Computed values

formula	symmetry	method	modulus of elasticity in shear [GPa]	elastic modulus (E) [GPa]	Poisson's ratio (μ)	mass per unit volume [g/cc]	bulk modulus (K) [GPa]	universal anisotropy index (5G_V/G_R + K_V/K_R − 6)	measured
trigonal Mn₂SrO₆	P3̄1m	r2SCAN+U	33.4	90.5	0.35	4.31	96.0	3.2	-
tetragonal Ga₂IrNiLa	P4/nmm	r2SCAN meta-GGA	45.8	122	0.33	9.76	122	0.09	-
Sc5PSe5	C2/m	r2SCAN meta-GGA	52.1	128	0.22	4.56	76.6	0.43	-
chalcopyrite AlGaP₂	-	r2SCAN meta-GGA	54.4	136	0.25	3.23	89.2	0.47	-
monoclinic Al₂ZnSe₂S₂	C2	r2SCAN meta-GGA	29.4	73.3	0.25	3.59	48.2	0.95	-
Sc3RuCu2	P4/mmm	r2SCAN meta-GGA	50.6	131	0.30	5.99	109	0.03	-
cubic Sn₂K₂O₃	-	r2SCAN meta-GGA	19.0	46.0	0.21	4.13	26.6	0.05	Sn2K2O3 (rhombohedral, R-3m): density = 3.98 g/cm³
orthorhombic Pd₆Sc₅Y	Cmmm	r2SCAN meta-GGA	35.9	97.6	0.36	7.13	115	0.04	-
La8RhCu2	C2/m	r2SCAN meta-GGA	11.5	31.5	0.37	6.85	41.0	1.6	-
monoclinic ZnCu₃Y₂	Cm	r2SCAN meta-GGA	21.0	58.2	0.39	6.65	84.2	1.0	-
orthorhombic W₃NbTa₄	Pmmm	r2SCAN meta-GGA	63.3	174	0.38	16.6	238	0.14	-
cubic protactinium(IV) oxide	Fm3̄m	r2SCAN meta-GGA	111	284	0.28	10.9	220	0.26	density = 10.45 g/cm³ (298 K)
tetragonal GaRu₅Zr₄	P4/mmm	r2SCAN meta-GGA	90.9	236	0.30	9.41	196	0.40	-
hexagonal Sc₂Y₃Sb₃	P6₃/mcm	r2SCAN+rVV10	46.3	115	0.24	5.92	74.3	0.25	-
monoclinic Zr₃Hf₂MgN₆	C2/m	r2SCAN meta-GGA	170	417	0.22	8.79	250	0.11	-
cubic HfCu₃Se₄	P4̄3m	r2SCAN meta-GGA	17.1	43.6	0.28	6.18	32.8	0.52	-
tetragonal ZnFeMn₆N₂	P4/mmm	r2SCAN meta-GGA	84.9	207	0.22	6.55	124	0.06	-
MgSn(BO3)2	R-3	r2SCAN meta-GGA	90.9	228	0.25	4.51	148	0.70	-
orthorhombic Sn₂La₃O	Pnma	r2SCAN meta-GGA	25.7	66.2	0.29	6.01	52.3	0.43	-
orthorhombic AuK₂As	Cmcm	r2SCAN+rVV10	12.3	31.8	0.29	5.08	24.8	1.6	-
hexagonal ZnCuSr	P6̄m2	r2SCAN meta-GGA	16.2	43.3	0.34	5.07	43.1	0.15	-
cubic InAuTi	F4̄3m	r2SCAN meta-GGA	47.1	125	0.32	9.60	118	0.35	-
La2CoGe3	P6/mmm	r2SCAN meta-GGA	59.7	144	0.21	6.86	81.3	0.11	-
hexagonal Au₁₅Pd	P6̄m2	r2SCAN meta-GGA	23.3	66.6	0.43	18.3	154	0.40	-